Simulation summary

HSE06-D3(BJ)//r²SCAN+rVV10 predicts that the reaction O-H* + MoOF4 → O-MoOF3* + HF on methylated amorphous SiO2 (a model of SiOCH), with 2.8 Si-CH3 and 1.4 OH per nm² (1.45 nm² cell) (remark: r2SCAN+rVV10 missed its lab check on barriers; one patch of a glass that a learned potential made; the slab may have a lower form) has a barrier height measured from the adsorbed state of 0.81 eV and a ΔETS (vs. separated reactants) of -0.05 eV.
RPBE//r²SCAN+rVV10 gives the etch step (*Ge)2(*SiF)SiF → the surface without it + SiF2(g) (SiF2 leaving, with its neighbour's F; Ge in place of two of the site's Si neighbours) on dimer-reconstructed Si(100)-(2×1) surface with each dimer atom capped by one F (1.18 nm² surface cell) (remark: r2SCAN+rVV10 missed its lab check on barriers; for the first to leave a perfect terrace; the products lie above the transition state; the saddle covers only part of the step) a reaction barrier of 3.68 eV and an Ea,overall (largest rise from any state to a later one, incl. desorption) of 3.68 eV.